Calculated properties

a shorted capacitor of wurtzite AlN (0001) between Pt(111) electrodes, 8 cation planes thick, fcc Pt strained to fit the film, abrupt single-domain model, with 1/3 N added for each outermost cation at its top interface, polarized away from the top interface, planes counted from the interface that the polarization points away from
functional: r2SCAN+rVV10
remark: not checked against measurements; an electrode reconstructed
density of states at the Fermi level in cation plane 7: 0.0037 per eV per cation
density of states at the Fermi level in cation plane 8: 0.0064 per eV per cation

NiAl/Ga₀.₆₇Sc₀.₃₃N/NiAl stack in short circuit ((0001)-oriented wurtzite film, Al-terminated (001) electrodes), 8 cation planes, zigzag-chain ordered alloy of the minority cation, CsCl-type NiAl clamped to the film's in-plane lattice parameter, abrupt single-domain supercell, planes numbered from the interface facing the tail of P
functional: r2SCAN+rVV10
remark: not checked against measurements
density of states at the Fermi level in cation plane 7: 0.0079 per eV per cation
density of states at the Fermi level in cation plane 8: 0.039 per eV per cation

short-circuited TaC(111)/Hf₀.₅Zr₀.₅O₂(001)/TaC(111) capacitor with a polar Pca2_1 film and Ta-terminated electrodes, 8 cation planes thick, ordered alloy, rock-salt TaC strained to fit the film, abrupt single-domain model, polarization counted from cubic fluorite, polarized from bottom to top, with one O moved from the film's outermost layer into the electrode at the bottom interface, one per 79 Å², neutral cell, planes counted from the interface that the polarization points away from
functional: r2SCAN+rVV10
remark: not checked against measurements
density of states at the Fermi level in cation plane 7: 0.0091 per eV per cation
density of states at the Fermi level in cation plane 8: 0.21 per eV per cation

short-circuited Mo(110)/Pca2_1-Hf₀.₅Zr₀.₅O₂(001)/Mo(110) heterostructure, 8 cation planes thick, ordered alloy, bcc Mo strained to fit the film, abrupt single-domain model, polarization counted from cubic fluorite, with Mo in place of all the outermost cations and 1 O added for each outermost cation at its top interface, polarized away from the top interface, planes counted from the interface that the polarization points away from
functional: r2SCAN+rVV10
remark: not checked against measurements; the film became distorted at an interface
density of states at the Fermi level in cation plane 7: 0.0061 per eV per cation
density of states at the Fermi level in cation plane 8: 0.13 per eV per cation

a shorted capacitor of wurtzite ZnO (0001) between C-ended TiC(111) electrodes, 8 cation planes thick, rock-salt TiC strained to fit the film, abrupt single-domain model, planes counted from the interface that the polarization points away from
functional: r2SCAN+rVV10
remark: not checked against measurements; the electrode is strained by up to 5.7%; an electrode reconstructed
density of states at the Fermi level in cation plane 7: 0.00088 per eV per cation
density of states at the Fermi level in cation plane 8: 0.0083 per eV per cation

short-circuited Cr(110)/Pca2_1-Hf₀.₅Zr₀.₅O₂(001)/Cr(110) heterostructure, 8 cation planes thick, ordered alloy, bcc Cr strained to fit the film, abrupt single-domain model, polarization counted from cubic fluorite, polarized from bottom to top, with one O moved from the film's outermost layer into the electrode at the top interface, one per 79 Å², neutral cell, planes counted from the interface that the polarization points away from
functional: r2SCAN+rVV10
remark: not checked against measurements; the electrode is strained by up to 5.4%
density of states at the Fermi level in cation plane 7: 0.0096 per eV per cation
density of states at the Fermi level in cation plane 8: 0.18 per eV per cation

short-circuited stack of SrO-terminated SrRuO₃(001) bottom electrode, tetragonal P4mm PbTiO₃ (001) film and Au(001) top electrode, 17 cation planes thick, ending in TiO2, cubic perovskite SrRuO3 and fcc Au strained to fit the film, abrupt single-domain model, polarized away from the top interface, reached by spontaneous reversal from the opposite polarity, planes counted from the interface that the polarization points away from
functional: r2SCAN+rVV10
remark: not checked against measurements; the top electrode is strained by up to 5.7%
density of states at the Fermi level in cation plane 7: 1.5e-05 per eV per cation
density of states at the Fermi level in cation plane 8: 7.6e-06 per eV per cation
density of states at the Fermi level in cation plane 9: 7.1e-06 per eV per cation
density of states at the Fermi level in cation plane 10: 3.1e-05 per eV per cation
density of states at the Fermi level in cation plane 11: 0.00037 per eV per cation
density of states at the Fermi level in cation plane 12: 0.00028 per eV per cation

a shorted capacitor of polar (Pca21) Hf0.5Zr0.5O2 (001) between Ta-ended TaN(111) electrodes, 8 cation planes thick, ordered alloy, rock-salt TaN strained to fit the film, abrupt single-domain model, polarization counted from cubic fluorite, with 1 O removed for each outermost cation at its top interface, polarized toward the top interface, planes counted from the interface that the polarization points away from
functional: r2SCAN+rVV10
remark: not checked against measurements; an electrode reconstructed
density of states at the Fermi level in cation plane 7: 0.044 per eV per cation
density of states at the Fermi level in cation plane 8: 0.25 per eV per cation

tetragonal BaTiO₃(001) thin film (space group P4mm) with aluminum (001) top and bottom electrodes shorted together, 16 cation planes thick, ending in TiO2 below and BaO above, fcc Al strained to fit the film, started as one domain, polarized toward the top interface, polarity named as it started, planes counted from the interface that the polarization points away from
functional: r2SCAN+rVV10
remark: not checked against measurements; the film split into two opposed domains, so its polarization and field are only means; an electrode reconstructed
density of states at the Fermi level in cation plane 7: 0.90 per eV per cation
density of states at the Fermi level in cation plane 8: 0.013 per eV per cation
density of states at the Fermi level in cation plane 9: 1.1 per eV per cation
density of states at the Fermi level in cation plane 10: 0.013 per eV per cation
density of states at the Fermi level in cation plane 11: 0.90 per eV per cation
density of states at the Fermi level in cation plane 12: 0.010 per eV per cation

a shorted capacitor of wurtzite Al0.67Sc0.33N (0001) between Ru(0001) electrodes, 8 cation planes thick, ordered alloy with zigzag chains of the rarer cation, hcp Ru strained to fit the film, abrupt single-domain model, with 2/3 N added for each outermost cation at its top interface, polarized toward the top interface, planes counted from the interface that the polarization points away from
functional: r2SCAN+rVV10
remark: not checked against measurements
density of states at the Fermi level in cation plane 7: 0.0025 per eV per cation
density of states at the Fermi level in cation plane 8: 0.018 per eV per cation

wurtzite Ga₀.₆₇Sc₀.₃₃N(0001) film sandwiched between two Rh(111) electrodes under short-circuit boundary conditions, 8 cation layers thick, ordered alloy with zigzag minority-cation chains, fcc Rh strained to match the film, abrupt interfaces, single domain, layers numbered from the interface the polarization points away from
functional: r2SCAN+rVV10
remark: not checked against measurements
density of states at the Fermi level in cation plane 7: 0.020 per eV per cation
density of states at the Fermi level in cation plane 8: 0.057 per eV per cation